Computed values

[r²SCAN+rVV10 on r²SCAN geometries] excess Cu atom in non-crystalline Zr2Al2O7, in charge state +1, E_F = (E_VBM + E_CBM)/2, averaged over the most favourable site per cell (remark: not checked against measurements; a learned potential made the glass; the glass settled further in some cells): solution energy (against bulk Cu) = 1.04 eV, solution energy (against a free Cu atom) = -3.09 eV
[r²SCAN+rVV10 on r²SCAN geometries] extra antimony atom in fluorosilicate glass (SiOF) with F content of 7%, in charge state +1, E_F = (E_VBM + E_CBM)/2, averaged over the most favourable site per cell (remark: not checked against measurements; the glass is a bond-switching model): solution energy (against bulk Sb) = 2.94 eV, solution energy (against a free Sb atom) = 0.15 eV
[rev-vdW-DF2 on r²SCAN+rVV10 geometries] H-containing amorphous SiOCN (11 at.% H, simulated as Si40O40N18C10H14), one CH4 molecule, lowest-energy site in one cell, centered 2.79 Å from the nearest atom of the pristine glass, shortest H–H contact 2.25 Å (remark: not checked against measurements; the glass is a bond-switching model): solution energy (from the free gas, negative if bound) = -0.37 eV
[DD-PBE0 on r²SCAN geometries] extra Na atom in hydrogenated amorphous silicon carbide (SiC:H) with 42% H, in charge state +1, E_F = (E_VBM + E_CBM)/2, averaged over the most favourable site per cell (remark: not checked against measurements; the glass is a bond-switching model): solution energy (against a free Na atom) = -0.92 eV
[RPBE on r²SCAN geometries] excess Ag atom in non-crystalline Cu50Ta50, starting positions at the largest voids, after relaxation, mean over sites (remark: not checked against measurements; a learned potential made the glass): solution energy (against bulk Ag) = 1.09 eV, solution energy at the easiest hop's saddle (against bulk Ag) = 2.24 eV
[DFT-r2SCAN] one additional Zn atom in a densified amorphous SiO2 network, for q = 0, averaged over cells with only the lowest-energy site of each counted (remark: not checked against measurements; the glass is a bond-switching model): solution energy (against bulk Zn) = 1.55 eV, solution energy (against a free Zn atom) = 0.07 eV
[DFT-r2SCAN] TaC (space group Fm-3m), Zn on C's site (remark: not checked against measurements): solution energy (against bulk Zn and diamond) = 4.34 eV
[DFT-r2SCAN] TiAl3 (space group I4/mmm), Zn on Al's site, the lowest of the inequivalent sites (remark: not checked against measurements): solution energy (against bulk Zn and bulk Al) = 0.53 eV
[rev-vdW-DF2 on r²SCAN+rVV10 geometries] phosphosilicate glass with one P to eight Si (modelled as Si32P4O74), one H2O molecule, at one cell's lowest site, centred 2.16 Å from the nearest atom of the undisturbed glass, closest contact H to O 1.70 Å (remark: not checked against measurements; the glass is a bond-switching model): solution energy (from the free gas, negative if bound) = -0.52 eV
[r²SCAN+rVV10 on r²SCAN geometries] excess Cu atom in non-crystalline GeS2, in charge state +1, E_F = (E_VBM + E_CBM)/2, averaged over the most favourable site per cell (remark: not checked against measurements; a learned potential made the glass; the guest binds to a flaw of the glass in some cells): solution energy (against bulk Cu) = 0.18 eV, solution energy (against a free Cu atom) = -3.95 eV
[r²SCAN on r²SCAN+rVV10 geometries] a-HfSiO4, one H2O molecule, site of lowest insertion energy in one supercell, nearest atom of the unperturbed glass 2.46 Å from its center, tightest contact H–O 1.72 Å (remark: not checked against measurements; a learned potential made the glass; for the intact gas, which may also react with the glass): solution energy (from the free gas, negative if bound) = -1.55 eV
[r²SCAN+rVV10] amorphous carbon hydrogenated to 36 at.% H (model composition C96H54), one NO molecule, site of lowest insertion energy in one supercell, nearest atom of the unperturbed glass 2.25 Å from its center, tightest contact O–H 2.31 Å (remark: not checked against measurements; the glass is a bond-switching model; the search can miss sites where the gas takes an electron or reacts): solution energy (from the free gas, negative if bound) = -0.34 eV, zero-point correction to the solution energy = 0.03 eV
[r²SCAN+rVV10 on rescaled r²SCAN geometries] Al3Sc (space group Pm-3m, No. 221), N at a vacancy trap on the Sc sublattice, N coordinated by 4 Al and 1 Sc, vacancy formation energy included, N from NH3 releasing H2, removed Sc referenced to elemental Sc (remark: not checked against measurements): solution energy (without zero-point energy) = 2.51 eV, solution energy (with zero-point energy from r2SCAN) = 2.08 eV
[PBEsol on r²SCAN geometries] interstitial ruthenium impurity in amorphous hydrogenated carbon (a-C:H, 36% H), in charge state +1, E_F = (E_VBM + E_CBM)/2, averaged over the most favourable site per cell (remark: not checked against measurements; the glass is a bond-switching model): solution energy (against bulk Ru) = 3.25 eV, solution energy (against a free Ru atom) = -4.52 eV
[DFT-r2SCAN] MoN (space group Pnma), Ag incorporated on the N sublattice, Δμ_i ≤ 0 and vacancy E_f ≥ 0 as the only bounds on the rich limits, no limits from other compounds (remark: not checked against measurements; the perfect host can distort, which makes this less sure): solution energy (Mo-rich, Ag from bulk Ag) = 7.02 eV, solution energy (N-rich, Ag from bulk Ag) = 8.04 eV
[rev-vdW-DF2 on r²SCAN+rVV10 geometries] a-HfO2, one Ar atom, site of lowest insertion energy in one supercell, nearest atom of the unperturbed glass 0.94 Å from its center, tightest contact Ar–O 2.66 Å (remark: not checked against measurements; a learned potential made the glass; bonds of the glass change): solution energy (from the free gas, negative if bound) = 2.35 eV
[optB86b-vdW on r²SCAN geometries] Al2Cu (space group I4/mcm, No. 140), Ir_Cu defect, element-rich limits at μ_i = μ_i(pure element) or where a vacancy formation energy reaches zero, other compounds neglected (remark: not checked against measurements): solution energy (Cu-rich, Ir from bulk Ir) = -1.51 eV, solution energy (Al-rich, Ir from bulk Ir) = -1.99 eV
[r²SCAN+rVV10 on r²SCAN geometries] interstitial Ge atom in OSG (SiCOH) with two methyl groups per three Si atoms, in charge state +1, E_F = (E_VBM + E_CBM)/2, averaged over the most favourable site per cell (remark: not checked against measurements; the glass is a bond-switching model): solution energy (against bulk Ge) = 3.16 eV, solution energy (against a free Ge atom) = -0.90 eV
[r²SCAN on r²SCAN+rVV10 geometries] hydrogenated amorphous silicon carbonitride (a-SiCN:H, 21 at.% H, Si46N32C26H28 cell), one Ne atom, site of lowest insertion energy in one supercell, nearest atom of the unperturbed glass 2.35 Å from its center, tightest contact Ne–H 2.38 Å (remark: not checked against measurements; the glass is a bond-switching model): solution energy (from the free gas, negative if bound) = -0.01 eV
[PBE0-D3(BJ) on r²SCAN+rVV10 geometries] amorphous SiO2 of low density, one CO2 molecule, at one cell's lowest site, centred 3.04 Å from the nearest atom of the undisturbed glass, closest contact O to O 2.95 Å (remark: not checked against measurements; the glass is a bond-switching model): solution energy (from the free gas, negative if bound) = -0.37 eV
[r²SCAN+rVV10 on r²SCAN geometries] excess Cu atom in non-crystalline WO3, in charge state +2, E_F = (E_VBM + E_CBM)/2, averaged over the most favourable site per cell (remark: not checked against measurements; a learned potential made the glass; the glass settled further in some cells): solution energy (against bulk Cu) = -1.62 eV, solution energy (against a free Cu atom) = -5.75 eV
[RPBE on r²SCAN geometries] CoSi2 (space group Fm-3m, No. 225), Ge_Co defect (remark: not checked against measurements): solution energy (against bulk Ge and bulk Co) = 2.33 eV
[DD-PBE0 on r²SCAN geometries] excess Al atom in non-crystalline InGaZnO4, in charge state +3, E_F = (E_VBM + E_CBM)/2, averaged over the most favourable site per cell (remark: not checked against measurements; a learned potential made the glass): solution energy (against a free Al atom) = -10.94 eV
[RPBE] Ni (space group Fm-3m, No. 225), H_i defect, ferromagnetic, energetically preferred site, H with 6 Ni neighbors, H referenced to gas-phase H2: solution energy (without zero-point energy) = 0.24 eV, solution energy (with zero-point energy) = 0.25 eV
[HSE06 on r²SCAN geometries] an extra Ru atom in amorphous silicon oxycarbide with 9% C and no H, charge 0, mean over cells' lowest sites (remark: not checked against measurements; the glass is a bond-switching model): solution energy (against a free Ru atom) = -2.30 eV
[PBEsol on rescaled r²SCAN geometries] AlRh (space group Pm-3m, No. 221), B_i defect, energetically preferred site, B with 2 Rh and 4 Al neighbors, B2H6 as the B source, H2 released (remark: not checked against measurements): solution energy (without zero-point energy) = 3.93 eV, solution energy (with zero-point energy from r2SCAN) = 3.62 eV
[DFT-r2SCAN] NZr (space group Fm-3m, No. 225), Mn_N defect (remark: not checked against measurements): solution energy (against bulk Mn and N2) = 7.61 eV
[DD-PBE0 on r²SCAN geometries] excess Ca atom in non-crystalline Al2O3, in charge state +2, E_F = (E_VBM + E_CBM)/2, averaged over the most favourable site per cell (remark: not checked against measurements; a learned potential made the glass; the glass settled further in some cells): solution energy (against a free Ca atom) = -5.96 eV
[DD-PBE0 on r²SCAN geometries] excess Sn atom in non-crystalline Si3N4, for q = 0, averaged over cells with only the lowest-energy site of each counted (remark: not checked against measurements; a learned potential made the glass; the guest binds to a flaw of the glass in some cells): solution energy (against a free Sn atom) = -1.07 eV
[PBEsol on r²SCAN geometries] excess Cu atom in non-crystalline MgSiO3, in charge state +2, E_F = (E_VBM + E_CBM)/2, averaged over the most favourable site per cell (remark: not checked against measurements; a learned potential made the glass; the glass settled further in some cells): solution energy (against bulk Cu) = 2.81 eV, solution energy (against a free Cu atom) = -1.26 eV
[PBEsol on r²SCAN geometries] excess Li atom in non-crystalline MgSiO3, in charge state +1, E_F = (E_VBM + E_CBM)/2, averaged over the most favourable site per cell (remark: not checked against measurements; a learned potential made the glass; the glass settled further in some cells): solution energy (against bulk Li) = -2.48 eV, solution energy (against a free Li atom) = -4.16 eV
[r²SCAN+rVV10 on r²SCAN geometries] single Ru interstitial in amorphous SiOₓ, x = 1.5, for q = 0, averaged over cells with only the lowest-energy site of each counted (remark: not checked against measurements; the glass is a bond-switching model): solution energy (against bulk Ru) = 1.33 eV, solution energy (against a free Ru atom) = -5.34 eV